Formula  Space group  Method  Remark  net magnetization [μB per atom]
tetragonal NiAu3  P4/nmm  r2SCAN meta-GGA  the magnetic order is undecided  0.16
triclinic Ag3GaSiO5  P-1  r2SCAN meta-GGA  -  0.00
trigonal La2HfO4  P3m1  r²SCAN+rVV10  the magnetic order is undecided  0.07
CoB2O4  C2/c  r²SCAN+U  -  0.00
YRh6H12  R-3  r2SCAN meta-GGA  -  0.00
tetragonal Mn2Co4AlSi  P4/mmm  r2SCAN meta-GGA  -  1.13
orthorhombic LiSi2N3  Cmc21  r2SCAN meta-GGA  -  0.00
orthorhombic SnWSe5  Pca21  r²SCAN+rVV10  -  0.00
Pb2InGaTe5  P21/c  r²SCAN+rVV10  -  0.00
tetragonal NiPd2Cu2Au  P4/mmm  r2SCAN meta-GGA  -  0.23
orthorhombic CuSnO3 (copper(II) stannate)  Ibca  r²SCAN+rVV10  -  0.00
orthorhombic Zn2MoO5  Pnnm  r2SCAN meta-GGA  -  0.00
triclinic YNiTiS5  P-1  r²SCAN+rVV10  -  0.00
GaTa3N6  I41/amd  r2SCAN meta-GGA  -  0.00
Hf2GeO2  P63/mmc  r2SCAN meta-GGA  -  0.00
tetragonal LiBaNbTe4  I-4  r²SCAN+rVV10  -  0.00
monoclinic SmAlSF4  Pm  r²SCAN+rVV10  4f moments left out  0.00
Mn3CrSe6  R-3  r2SCAN meta-GGA  -  1.50
monoclinic CuRuO3  P21/c  r2SCAN meta-GGA  -  0.00
monoclinic Mg4Cu3Zn11  C2/m  r2SCAN meta-GGA  -  0.00
hexagonal SrZr2O5  P-62m  r2SCAN meta-GGA  -  0.00
trigonal Li2NbN2F  P-3m1  HSE06 hybrid DFT  -  0.00
orthorhombic BaYAuTe2Se  Cmcm  r²SCAN+rVV10  -  0.00
tetragonal Mn3Ni  P-4m2  r2SCAN meta-GGA  the magnetic order is undecided  0.00
orthorhombic ZnIn2P2Te  Imm2  r²SCAN+rVV10  -  0.00
Co3Ni  Pm-3m  r2SCAN meta-GGA  -  1.57
TiFeAl  Pnma  r2SCAN meta-GGA  -  0.66
Co2In2Si3  R-3m  r2SCAN meta-GGA  -  0.00
trigonal BeZrTe  P-3m1  r2SCAN meta-GGA  -  0.00
monoclinic GaTi2SiN5  C2/c  r2SCAN meta-GGA  -  0.00
monoclinic Sc4Sb2S9  C2/m  r²SCAN+rVV10  -  0.00
cubic La12Ni7  Im-3  r2SCAN meta-GGA  -  0.00